compound, space group, system, functional, remark, lowest principal value of the saddle's elastic dipole less the ground state's orientation average (positive if it expands the crystal) [eV], middle principal value of the saddle's elastic dipole less the ground state's orientation average (positive if it expands the crystal) [eV], highest principal value of the saddle's elastic dipole less the ground state's orientation average (positive if it expands the crystal) [eV]
alpha-quartz silica, P3_221, "interstitial Cr (Cr(i)) diffusion, path: the lowest for long-range travel along one line, charge +2", r²SCAN, the supercell may bias an open shell's anisotropy; not checked against measurements, -0.5, 0.5, 2.6